{"compound": "Nb8Hf8CsSi16Sb9Te7", "space_group": "Cm", "method": "r²SCAN+rVV10", "formation energy [eV per atom]": -0.63}
{"compound": "CuIn8Ga7Al16O48", "space_group": "P2", "method": "HSE06", "formation energy [eV per atom]": -2.32}
{"compound": "MoCrO4", "space_group": "P21/c", "method": "r²SCAN+U", "formation energy [eV per atom]": -2.13}
{"compound": "Ag3TaTe3Se", "space_group": "R3m", "method": "r2SCAN", "formation energy [eV per atom]": -0.33}
{"compound": "Re8KTe8Se8Cl31", "space_group": "P1", "method": "HSE06+D3", "formation energy [eV per atom]": -0.70}
{"compound": "OsMn31N32", "space_group": "Pm-3m", "method": "r2SCAN", "formation energy [eV per atom]": -0.54}
{"compound": "GaCr4B4", "space_group": "Pmmn", "method": "r2SCAN", "formation energy [eV per atom]": -0.32}
{"compound": "Ti2Hf4ScN8", "space_group": "C2/m", "method": "r2SCAN", "formation energy [eV per atom]": -1.95}
{"compound": "GdSr3B3N6", "space_group": "R-3m", "method": "r2SCAN", "formation energy [eV per atom]": -1.27}
{"compound": "LiNi8Ga3O16", "space_group": "C2", "method": "r2SCAN", "formation energy [eV per atom]": -1.43}
{"compound": "Re2WN3", "space_group": "P4/mmm", "method": "r2SCAN", "formation energy [eV per atom]": -0.21}
{"compound": "Ti9AuCs2N12", "space_group": "P-1", "method": "r2SCAN", "formation energy [eV per atom]": -1.49}
{"compound": "Mg5TeSe3S", "space_group": "Cm", "method": "HSE06+D3", "formation energy [eV per atom]": -1.41}
{"compound": "Pt2Ti3Mo2N4", "space_group": "P-3m1", "method": "r2SCAN", "formation energy [eV per atom]": -1.14}
{"compound": "InScSe2", "space_group": "R3m", "method": "r²SCAN+rVV10", "formation energy [eV per atom]": -1.35}
{"compound": "VCuO3", "space_group": "R3c", "method": "r²SCANh", "formation energy [eV per atom]": -1.84}